S at the Σ11 (332)[1-10] symmetric tilt grain boundary in bcc Mo (substituting for Mo 0.6 Å from the boundary plane, one solute atom per 0.93 nm²) was studied in r2SCAN (remark: this method missed its lab check), where its segregation energy relative to a substitutional site in bulk Mo (negative = favorable segregation) equals -1.59 eV.